Calculated properties

[DFT-r2SCAN] covellite CuS (P63/mmc): ε1 at 633 nm = 4.5, imaginary relative permittivity (2nk) at 633 nm = 1.5
[DFT-r2SCAN] MoNiRhPt (I-4m2): ε1 at 633 nm = 13, imaginary relative permittivity (2nk) at 633 nm = 44